DFT results

Within r²SCAN, AgMgBa(100) (I4/mmm) (7.1 Å thick layer) is found to have a calculated energy band gap of 0.0 eV. Within r²SCAN, V2TiN (P4/nmm) is found to have an average volume per atom of 12 A^3/atom. Within SG4, the (11-20) surface of Mg2HgZnTe4 (P3m1) (6.7 Å film) is found to have a calculated lowest direct bandgap of 1.900 eV. Within HSEsol, Ti_Pt (q = 0) in Al2NiPtTi2 (P-6m2) (calculated in a cell of 36 atoms) is found to have a DOS within ~0.4 eV of E_F of 0.517 states/eV per atom.